{"compound": "ordered W₀.₂₅Mo₀.₇₅Se₂", "space_group": "P-6m2", "system": "+3% shear strain between [0001] and [11-20]", "method": "PBE+D3(BJ)", "remark": "without LO-TO splitting", "ω_max(Γ) [cm-1]": 350}
{"compound": "K2SeBr6", "space_group": "Fm-3m", "system": "+1% uniaxial strain along [111]", "method": "r2SCAN", "unit cell dimension a [Å]": 10.51, "ρ_calc [g/cm³]": 3.643, "mean NN distance [Å]": 2.829, "shortest Br–neighbor distance in the first coordination shell [Å]": 2.579, "maximum first-shell Br–neighbour separation r_max [Å]": 2.579, "mean ε_trans [%]": -0.247, "experiment": "unstrained K2SeBr6 (K2PtCl6 type (J1_1), Fm-3m): a = 10.38 Å"}
{"compound": "Hf₃Si₃N₈", "space_group": "Pm", "method": "PBEsol", "ρ_calc [g/cm³]": 6.691, "mean NN distance [Å]": 1.834, "unit cell dimension a [Å]": 7.851, "cell parameter along the b axis [Å]": 3.168, "unit-cell edge length c [Å]": 7.962, "∠(a, c) of the conventional cell [degrees]": 113.5}
{"compound": "h-TiAl₂", "method": "r2SCAN", "density of states within about 0.2 eV of the Fermi energy [states/eV per atom]": 0.399}
{"compound": "SnAl4", "space_group": "R-3m", "method": "PET-OMat-S (machine-learned potential)", "average volume per atom [A^3/atom]": 19.2}
{"compound": "CoPt₂NiSi₄", "space_group": "Pm", "system": "-1% uniaxial strain along [001]", "method": "PBEsol", "unit cell dimension a [Å]": 5.330, "cell parameter along the b axis [Å]": 3.410, "unit-cell edge length c [Å]": 5.781, "ρ_calc [g/cm³]": 9.800, "mean NN distance [Å]": 2.302, "shortest Co–neighbor distance in the first coordination shell [Å]": 2.262}
{"compound": "W₅Ge₃", "space_group": "P6₃/mcm", "system": "+0.75% biaxial strain in the (0001) plane", "method": "PBEsol", "average volume per atom [A^3/atom]": 15.2}
{"compound": "RuMo₄", "space_group": "I4/mmm", "system": "at 3 GPa", "method": "PBE", "unit cell dimension a [Å]": 2.700, "unit-cell edge length c [Å]": 21.23, "ρ_calc [g/cm³]": 10.41, "mean NN distance [Å]": 2.700}
{"compound": "NbZrMo2Si8", "space_group": "Amm2", "method": "r²SCAN+SOC", "computed band gap [eV]": 0.00}
{"compound": "TiSiC₂", "space_group": "P3m1", "method": "AM05", "remark": "doubtful", "effective mass of electrons [mₑ]": 0.29}
{"compound": "cubic ZnS", "method": "PBE+D3(BJ)", "formation energy per atom [eV per atom]": -0.87, "experiment": "formation enthalpy -206 kJ/mol (sphalerite, 298 K)"}
{"compound": "SnGeSSe", "space_group": "Pmc2₁", "system": "+1.5% uniaxial strain along [001], other dimensions held", "method": "LDA", "strain-induced change in total energy [meV per atom]": 1.226, "uniaxial stress σ (positive in tension) [GPa]": 1.137}
{"compound": "SrCa₂F₆", "space_group": "I4/mmm", "system": "+2% biaxial strain in the (001) plane, other dimensions held", "method": "LDA", "directionally averaged hole effective mass (harmonic mean) [mₑ]": 1.892, "strain-induced change in total energy [meV per atom]": 7.521, "avg. in-plane stress (+ = tension) [GPa]": 4.292}
{"compound": "YGa5N6", "space_group": "P-3m1", "method": "r2SCAN", "directionally averaged hole effective mass (harmonic mean) [mₑ]": 0.975}
{"compound": "KMgSb", "space_group": "P4/nmm", "system": "-4.5% biaxial strain in the (001) plane", "method": "PBEsol", "remark": "doubtful", "directionally averaged hole effective mass (harmonic mean) [mₑ]": 0.456}
{"compound": "Li₂AuP", "space_group": "P6₃/mmc", "system": "+2.4% biaxial strain in the (0001) plane, other dimensions held", "method": "PBEsol", "mean NN distance [Å]": 2.530, "shortest Au–neighbor distance in the first coordination shell [Å]": 2.502, "maximum first-shell Au–neighbour separation r_max [Å]": 2.502}